{"formula": "tantalum vanadium oxide (TaVO4)", "sg": "I4_1md, #109", "xc": "the RPA on the spins' coupling (on r²SCAN+U's orbitals)", "remark": "too small to rank the orders", "lead of parallel spins by the RPA [meV per magnetic atom]": 4}